Computed values

IGZO (P2/m), Si-Zn pair (Si_Ga–Zn_Ga), Ga and Zn ordered in rows, charge +1, spin 1/2, about C1 symmetry, nucleus: Zn with 5 O at 1.95 to 2.17 Å, part of the defect, 2.15 Å from the atom with the most spin by DFT-HSE06 (remark: the sign means little, as η is near 1) => zinc-67 nuclear quadrupole coupling constant (NQCC) 18.9 MHz, asymmetry parameter of the electric-field-gradient (EFG) tensor 0.93
quartz (silica) (P3221), As-vacancy pair (As_Si–V_Si), charge 0, spin 1/2, about C1 symmetry, nucleus: As with 4 O at 1.60 to 1.73 Å, part of the defect, 3.85 Å from the atom with the most spin by DD-PBE0 on HSE06 geometries (remark: the isotropic part lacks core polarization) => A_iso(⁷⁵As) -0.51 MHz, axial hyperfine interaction parameter b for ⁷⁵As (where A∥ = a + 2b) 0.24 MHz